Calculated properties

At the r²SCAN ΔSCF level, an O atom (neighbours Ga at 1.83 Å (which has 4 O), Zn at 2.02 Å (5 O), In at 2.06 Å (5 O)) in amorphous InGaZnO$_{4}$ (defect-free, quenched sample 5) (remark: not checked against measurements; a learned potential made the glass) shows an O 1s core-level binding energy shift relative to the O average in the defect-free film of -0.46 eV.